Simulation summary

- HgTlLi2F8 in No. 119: r2SCAN average spin moment per Hg atom including induced moments 1 μB
- W2DyRbO8 in No. 164: r2SCAN formation energy from the elements -2.73 eV/atom